* Na6ZnSe3S (space group P63mc): DFT-PBEsol enthalpy of mixing ΔH_mix from the P63mc end members Na6ZnSe4 and Na6ZnS4 2.775 meV atom⁻¹